With r2SCAN+SOC, we obtain for the (110) surface of Ru3RhAl4 in P4/mmm (4.2 Å film) a density of states within about 0.2 eV of the Fermi level of 1.073 states/eV per atom.
With DFT-PBEsol, we obtain for Hf2TiN in #71 a density of states within about 0.2 eV of the Fermi level of 0.610 states/eV per atom, a mean Fermi velocity of 3.313 10⁵ m/s, a shear modulus (Hill average) of 85.17 GPa, a Young's modulus (Hill average) of 218.0 GPa, a Poisson's ratio (Hill average) of 0.280 and a longitudinal speed of sound in a polycrystal of 5.046 km/s.
With HSEsol+SOC, we obtain for a (11-20)-oriented surface of Zn2InSb2 in #164 (d_slab = 6.5 Å) a density of states within about 0.2 eV of the Fermi level of 0.282 states/eV per atom.
Calculations on the (001) surface of triclinic IrTe2 in P-1 (8.5 Å film) with DFT-PBEsol yield a density of states within about 0.2 eV of the Fermi level of 0.679 states/eV per atom.
Calculations on a (110)-oriented surface of ScZr3Cu4 in #123 (d_slab = 9.1 Å) with DFT (r2SCAN) yield a density of states within about 0.2 eV of the Fermi level of 0.978 states/eV per atom.
With HISS, we obtain for the (10-11) surface of Ni2Se3 in R-3c (10.0 Å film) a density of states within about 0.2 eV of the Fermi level of 0.331 states/eV per atom.
Calculations on ZrNiGa in #189 with hybrid DFT (HSE06) yield a density of states within about 0.2 eV of the Fermi level of 0.238 states/eV per atom.
Calculations on a (11-20)-oriented surface of CoPdGe2Si2 in #160 (d_slab = 7.9 Å) with hybrid DFT (HSE06) yield a density of states within about 0.2 eV of the Fermi level of 0.287 states/eV per atom.
Calculations on a (10-10)-oriented surface of Y3PtIn3Sn2 in #189 (d_slab = 13.0 Å) with optPBE-vdW yield a density of states within about 0.2 eV of the Fermi level of 0.386 states/eV per atom.
With hybrid DFT (HSE06), we obtain for a (110)-oriented surface of CoPdNi2 in #123 (d_slab = 7.3 Å) (remark: doubtful: the run may have ended in a false, metastable or unconverged electronic or spin state) a density of states within about 0.2 eV of the Fermi level of 0.230 states/eV per atom, a spin polarisation near the Fermi level of -10.85 % and a largest spin moment on one atom of 2.281 μB.
Calculations on Ca5PdAg4 in #123 with MVS yield a density of states within about 0.2 eV of the Fermi level of 0.617 states/eV per atom.
Calculations on a (100)-oriented surface of Zr2PtGe2 in #127 (d_slab = 9.8 Å) with DFT (r2SCAN) yield a density of states within about 0.2 eV of the Fermi level of 0.569 states/eV per atom.
With HSE12, we obtain for a (010)-oriented surface of SrCa5Zn6 in #65 (d_slab = 7.8 Å) a density of states within about 0.2 eV of the Fermi level of 0.577 states/eV per atom.
Calculations on the (0001) surface of Ag3Te in P63/mmc (7.1 Å film) with r2SCAN+SOC yield a density of states within about 0.2 eV of the Fermi level of 0.273 states/eV per atom.
With hybrid DFT (HSE06), we obtain for the (101) surface of Y3Ge2 in P4/mbm (3.7 Å film) a density of states within about 0.2 eV of the Fermi level of 0.758 states/eV per atom.
Calculations on the (100) surface of Ti4NbGe3 in I4/mcm (10.0 Å film) with hybrid DFT (HSE06) yield a density of states within about 0.2 eV of the Fermi level of 0.655 states/eV per atom.